Simulation summary

## GaIn3Se3Te (#156), uniaxial [0001] strain of -2%
PET-MAD-S 1.6+D3(BJ) (machine-learned potential) results
energy difference ΔE with respect to the unstrained lattice: 1.400 meV/atom
uniaxial stress σ (positive in tension): -0.798 GPa

## Cd2MgSe3 (#156), +4.5% [1-100] uniaxial strain, lateral dimensions fixed
r2SCAN0 results
remark: doubtful: it includes the strain energy of another functional's geometry
energy difference ΔE with respect to the unstrained lattice: 9.230 meV/atom

## Sn2S3Se (Pmc21), -2% uniaxial strain along [010]
PBE+D3(BJ) results
energy difference ΔE with respect to the unstrained lattice: 3.297 meV/atom
uniaxial stress σ (positive in tension): -2.223 GPa

## InAlB2N4 (Pm), +3% biaxial strain in the (010) plane
PBE results
energy difference ΔE with respect to the unstrained lattice: 22.23 meV/atom
average in-plane stress (tensile positive): 11.27 GPa

## AlN2W (#156), -1.5% equibiaxial strain in (0001)
SevenNet-0 (machine-learned potential) results
energy difference ΔE with respect to the unstrained lattice: 4.627 meV/atom
average in-plane stress (tensile positive): -4.415 GPa

## O6Pb2SnZr (#25), uniaxial [100] strain of -1.5%
SevenNet-0 (machine-learned potential) results
energy difference ΔE with respect to the unstrained lattice: 2.022 meV/atom
uniaxial stress σ (positive in tension): -2.926 GPa

## ClLi4P (#166), +2% equibiaxial strain in (0001)
PBEsol results
energy difference ΔE with respect to the unstrained lattice: 3.020 meV/atom
average in-plane stress (tensile positive): 1.429 GPa

## octalithium plumbate (#148), uniaxial [0001] strain of -0.8%
PBEsol results
energy difference ΔE with respect to the unstrained lattice: 0.346 meV/atom
uniaxial stress σ (positive in tension): -1.148 GPa

## Hf2N4NbTi (#31), +2% biaxial strain in (001), no Poisson relaxation
PET-OMAD-S (machine-learned potential) results
energy difference ΔE with respect to the unstrained lattice: 15.95 meV/atom
average in-plane stress (tensile positive): 11.44 GPa

## zinc metasilicate (#12), -1.6% equibiaxial strain in (010)
vdW-DF2 results
energy difference ΔE with respect to the unstrained lattice: 6.415 meV/atom
average in-plane stress (tensile positive): -5.989 GPa

## ordered Sn0.5Ge0.5Te (#166), +1% equibiaxial strain in (11-20)
MACE-MPA-0 (machine-learned potential) results
energy difference ΔE with respect to the unstrained lattice: 1.524 meV/atom
average in-plane stress (tensile positive): 0.813 GPa

## Co3Fe2Ni2Pd (#25), shear strain of +2.4% between the [001] and [010] directions
EAM (force field) results
energy difference ΔE with respect to the unstrained lattice: 2.038 meV/atom
τ_shear: 2.320 GPa

## BiSbSeTe2 (#8), -3% equibiaxial strain in (001)
PET-OMat-S+D3(BJ) (machine-learned potential) results
energy difference ΔE with respect to the unstrained lattice: 9.306 meV/atom
average in-plane stress (tensile positive): -1.573 GPa

## Ag3Cu3Sn2 (#6), uniaxial [010] strain of -0.75%
PET-OMAD-S (machine-learned potential) results
energy difference ΔE with respect to the unstrained lattice: 0.244 meV/atom
uniaxial stress σ (positive in tension): -0.629 GPa

## CuInO3 (#160), uniaxial [0001] strain of -1.6%
SevenNet-l3i5 (machine-learned potential) results
energy difference ΔE with respect to the unstrained lattice: 1.540 meV/atom
uniaxial stress σ (positive in tension): -2.626 GPa

## ordered In1.5Ga0.5O3 (#146), -2.4% biaxial strain in (0001), no Poisson relaxation
MACE-MPA-0 (machine-learned potential) results
energy difference ΔE with respect to the unstrained lattice: 19.29 meV/atom
average in-plane stress (tensile positive): -11.08 GPa

## BaSrTiZrO6 (F-43m), -1.6% biaxial strain in the (001) plane
PBEsol results
energy difference ΔE with respect to the unstrained lattice: 8.426 meV/atom
average in-plane stress (tensile positive): -6.478 GPa

## MgO3Zn2 (#186), uniaxial [1-100] strain of +1.6%
rigid-ion Morse (force field) results
energy difference ΔE with respect to the unstrained lattice: 0.874 meV/atom
uniaxial stress σ (positive in tension): 1.505 GPa

## WZ gallium arsenide, shear strain of +6.75% between the [11-20] and [1-100] directions
rSCAN results
energy difference ΔE with respect to the unstrained lattice: 15.47 meV/atom
τ_shear: 3.194 GPa

## BrCsI2Sn perovskite (#123), uniaxial [100] strain of -1.5%
PET-MAD-S 1.6 (machine-learned potential) results
energy difference ΔE with respect to the unstrained lattice: 1.244 meV/atom
uniaxial stress σ (positive in tension): -0.610 GPa

## α-sodium disulfide (#189), +2.4% equibiaxial strain in (0001)
PET-OMAD-S+D3(BJ) (machine-learned potential) results
energy difference ΔE with respect to the unstrained lattice: 5.279 meV/atom
average in-plane stress (tensile positive): 1.608 GPa

## ordered W0.5Mo0.5O3 (#74), +1% equibiaxial strain in (100)
PET-OMAD-S (machine-learned potential) results
energy difference ΔE with respect to the unstrained lattice: 3.274 meV/atom
average in-plane stress (tensile positive): 3.608 GPa

## sodium hydroxide (#57), +1.5% equibiaxial strain in (010)
MACE-MPA-0+D3(BJ) (machine-learned potential) results
remark: doubtful: it relaxed to a cell whose proportions differ from the given one's by over 8%
energy difference ΔE with respect to the unstrained lattice: 0.997 meV/atom
average in-plane stress (tensile positive): 1.107 GPa

## ordered PbSi0.5Ge1.5 (#156), +3% biaxial strain in (0001), no Poisson relaxation
PBE results
remark: doubtful
energy difference ΔE with respect to the unstrained lattice: 14.57 meV/atom